DFT results

We ran r2SCAN meta-GGA on PbMg$_2$SeTe$_2$ [P3m1, no. 156] and found that its hole effective mass (harmonic mean over directions) is 0.636 m_e.